First-principles data

At the transition-state theory on r2SCAN+rVV10 level, MoO2Cl2 adsorbed on a full inhibitor layer of benzotriazole (bound by benzotriazole + NH2* → C6H4N3* + NH3; 3.4 per nm²) on amorphous Si3N4 with 4.3×10¹⁴ cm⁻² NH2 and 4.3×10¹⁴ cm⁻² NH (slab cell with a surface area of 1.16 nm²) (remark: not checked against measurements; one patch of a glass that a learned potential made; the slab has a lower form; with estimated vibrations) shows an Arrhenius Ea for molecular desorption at 400 °C of 0.81 eV, a log10 of the frequency factor for molecular desorption in s⁻¹ at 400 °C of 17.7, a log10[k_des,mol (s⁻¹)] at 250 °C of 9.9, a log10[k_des,mol (s⁻¹)] at 400 °C of 11.7 and a log10[k_des,mol (s⁻¹)] at 550 °C of 12.7.
According to transition-state theory on HSE06-D3(BJ)//r2SCAN+rVV10, bis(cyclopentadienyl)cobalt adsorbed on a full inhibitor layer of acetic acid (bound by AcOH + OH* → C2H3O2* + H2O; 3.4 per nm²) on amorphous SiO2 with 4.1 OH per nm² (1.45 nm² cell) (remark: not checked against measurements; one patch of a glass that a learned potential made; the slab has a lower form; with estimated vibrations) has an Arrhenius Ea for molecular desorption at 250 °C of 0.53 eV, a log10[k_des,mol (s⁻¹)] at 150 °C of 9.9, a log10[k_des,mol (s⁻¹)] at 250 °C of 11.1 and a log10[k_des,mol (s⁻¹)] at 350 °C of 11.9.
According to transition-state theory on optB88-vdW//r2SCAN+rVV10, isopropoxodimethylaluminium adsorbed on bare W(110) surface (slab cell with a surface area of 1.13 nm²) (remark: not checked against measurements) has an Arrhenius Ea for molecular desorption at 250 °C of 2.53 eV, a log10[k_des,mol (s⁻¹)] at 150 °C of -10.2, a log10[k_des,mol (s⁻¹)] at 250 °C of -4.4, a log10[k_des,mol (s⁻¹)] at 350 °C of -0.5 and a log10[k_des,mol (s⁻¹)] at 450 °C of 2.3.